DFT results

optB88-vdW//rev-vdW-DF2 gives MoCl5 on N(CH3)2-precovered (3.2 nm⁻²) Si-terminated tetragonal MoSi2(112) (A = 1.24 nm²) (remark: the same calculation in rev-vdW-DF2 missed its lab check on clean surfaces) an adsorption energy (negative if bound) of -2.56 eV.
rev-vdW-DF2 predicts that Ti(CH3)Cp adsorbed on Si/Ti-terminated Ti5Si3(0001) (remark: the program warned about an electronic state) has a shortest bond from adsorbate Ti to surface Si of 2.46 Å, a shortest bond from adsorbate Ti to surface Ti of 2.70 Å, a shortest bond from adsorbate C to surface Ti of 2.23 Å, a longest Ti-C bond length within the adsorbate of 2.46 Å and a longest C-C bond length within the adsorbate of 1.54 Å.
r2SCAN+rVV10 on rescaled rev-vdW-DF2 geometries gives Sb in place of one Ni atom 3.3 Å below the Ni/Si-terminated NiSi(010) surface (axes b < a < c) (remark: the same calculation in rev-vdW-DF2 missed its lab check on pure metals; metastable, as a structure with a displaced host atom lies over 1 eV lower) a substitution energy (Sb taken from gaseous SbH3 minus 3/2 H2, Ni returned to ferromagnetic solid Ni) of 3.26 eV and a segregation energy (from the like site 5.0 Å deep, negative if this site is favored) of -0.19 eV.
LAK on r2SCAN geometries predicts that an In atom (with a share of the trapped electrons; neighbours O at 2.16, 2.20, 2.21 and 2.22 Å; nearest metal In at 2.88 Å; 1.73 Å from the defect) at an O vacancy (charge 0; the missing O was bonded to 3 In; nearest metals In at 1.6 Å, In at 1.7 Å, In at 2.0 Å and In at 3.8 Å) in a-In-Zn-O (cation ratio In:Zn = 5:1) (remark: such values missed their lab check, which had only other elements; a learned potential made the glass) has a quadrupole coupling C_Q of ¹¹⁵In of 173 MHz and a field-gradient asymmetry η of 0.50.